Computed values

[r2SCAN] Ba6PdAg [P-31c], (10-11) surface, ending in Ba over Ba, Ba and Pd: work function = 2.29 eV
[r2SCAN] Zr8C2N3(001) [No. 12], terminated by a half-occupied layer of N, with Zr beneath: work function = 3.74 eV
[r2SCAN] Ag3Sb4F24(100) [No. 220], terminated by 2 F (out of Sb2F4), with 2 F, Ag, 2 F, Sb2F2 (out of Sb2F4) and 4 F beneath (remark: The work function lies outside the usual range, so it may be wrong): work function = 8.17 eV
[r2SCAN] La2NiRhGe4 [Amm2], (001) surface, ending in half a plane of Ge over Ge and La: work function = 5.07 eV
[r2SCAN] Fe2Rh4ZnGa(101) [No. 123], terminated by a half-occupied layer of ZnGa, with 2 Rh beneath: work function = 4.46 eV
[r2SCAN] Al5O8(10-13) [No. 186], terminated by 2 O, with Al, 4 O (out of AlO6) and AlO2 beneath: work function = 7.23 eV
[r2SCAN] UV2Al20(111) [No. 227], terminated by 6 Al, with 3 Al beneath: work function = 4.27 eV
[r2SCAN] ErCu2Si2(001) [No. 139], Si-terminated, with 2 Cu beneath: work function = 4.77 eV
[r2SCAN] L21 Cu2MnIn(111), Cu-terminated, with In beneath: work function = 4.08 eV
[r2SCAN] spinel NiRh2S4(110), RhS2-terminated, with NiRhS2 beneath: work function = 5.23 eV
[r2SCAN] Ca6Ga2O(001) [No. 14], terminated by a half-occupied layer of O, with 2 Ca beneath: work function = 2.73 eV
[r2SCAN] SmZn2Al2(001) [No. 139], Sm-terminated, with Zn beneath: work function = 2.77 eV
[r2SCAN] Hf2GaSb3(101) [No. 115], terminated by a half-occupied layer of Sb, with Sb and Ga beneath: work function = 4.68 eV
[r2SCAN] YPd2Sn(110) [No. 225], YPd2Sn-terminated, with YPd2Sn beneath: work function = 3.45 eV
[r2SCAN] NiAs-type AuSn(0001), Au-terminated, with Sn beneath: work function = 4.66 eV
[r2SCAN] TiFe4Sn [F-43m], (100) surface, ending in half a plane of Sn over 2 Fe: work function = 4.39 eV